Simulation summary

CH2CHCCH adsorbed on Si/Ti-terminated Ti5Si3(0001); RPBE//rev-vdW-DF2 (remark: the same calculation in rev-vdW-DF2 missed its lab check on binding energies; the program warned about an electronic state); harmonic free energy of adsorption at 10 Pa (200 °C): -1.95 eV; harmonic free energy of adsorption at 10 Pa (300 °C): -1.65 eV; harmonic free energy of adsorption at 10 Pa (400 °C): -1.35 eV